First-principles data

gallium zinc oxide (amorphous, 1 Ga per 5 Zn), O atom (bonded to 3 Ga; 2.86 Å from the defect) at an O vacancy (charge 0; the missing O was bonded to 1 Ga and 3 Zn; nearest metals Ga at 1.6 Å, Zn at 1.7 Å, Zn at 2.6 Å, Zn at 2.8 Å and Ga at 3.2 Å)
functional: DFT-r2SCAN
remark: such values missed their lab check; a learned potential made the glass
electric quadrupole coupling constant C_Q of the O-17 nucleus: 5.52 MHz
η (EFG): 0.47